First-principles data

Task: estimate the RPBE result for a Ga dangling bond (backed by three N) near the interface of SiO2 on the polar faces of Al0.25Ga0.75N (0.6 Å into the Al0.25Ga0.75N from interface 1, the metal face, (0001), of Al0.25Ga0.75N against SiO2, total charge 0, reaction: among the atoms of Ga-H + HCl, a step that breaks Ga-O, Ga-H and Cl-H and forms Al-Cl and H-H) (remark: one path at one site in one model; an end point may not be fully relaxed; may include a change elsewhere in the stack; the path dips below its end; not checked against measurements).
Answer: energy of the final state relative to the neutral passivated site alone and HCl in the gas 0.48 eV